Calculated properties

Y6PdS4 (Cmcm) by DFT (r2SCAN) (remark: metallic, and in good metals electrons carry most of the heat) → Pugh's ratio B/G 1.87, longitudinal elastic wave velocity (vl) 5.37 km s⁻¹, shear-wave speed cs 3.00 km s⁻¹, average elastic wave velocity vm 3.34 km s⁻¹, Debye temperature 350 K, minimum lattice thermal conductivity κ_min 0.79 W/(m K)
Ca3Rh6P5 (Pmmn) by DFT (r2SCAN) → N_3d(EF) of Ca in states/(eV·Ca atom) 0.29, N_4d(EF) of Rh in states/(eV·Rh atom) 0.60, N_3p(EF) of P in states/(eV·P atom) 0.38
BaTe (P6_3/mmc) by r2SCAN+rVV10 → barium electric field gradient (Vzz) -1.16 ×10²¹ V/m², EFG asymmetry parameter η at the Ba site 0.00, absolute value of eQV_zz/h at the barium nucleus 6.61 MHz, highest Ba NQR frequency 3.30 MHz, tellurium electric field gradient (Vzz) 2.76 ×10²¹ V/m², EFG asymmetry parameter η at the Te site 0.00
Y7NiS5 (Cmcm) by DFT (r2SCAN) → N_4d(EF) of Y in states/(eV·Y atom) 0.66, N_3d(EF) of Ni in states/(eV·Ni atom) 0.42, N_3p(EF) of S in states/(eV·S atom) 0.068
Bi4Ru2O11 (P-1) by DFT (r2SCAN) → mean Bader basin volume V_Bader of Bi 18.2 Å³, mean Bader basin volume V_Bader of Ru 10.1 Å³, mean Bader basin volume V_Bader of O 13.0 Å³
K3ZnB5O10 (P2_1/c) by r2SCAN shifted to the HSE06 gap → RI at 589 nm (along c) 1.54, RI (589 nm, ⊥ bc plane) 1.55, real part of the refractive index for E ∥ b at 589 nm 1.55
Zn2CrSbO6 (P2_1/m) by r2SCAN+U → absolute value of eQV_zz/h at the antimony nucleus 214 MHz, highest Sb NQR frequency 64.1 MHz
Rb2Ni2PtS4 (Fmmm) by DFT (r2SCAN) → energy above the convex hull 10 meV atom⁻¹, cohesive energy of the solid 4.01 eV atom⁻¹, volumetric mass density 4.86 g/cm^3, E_form (SOC) -0.859 eV atom⁻¹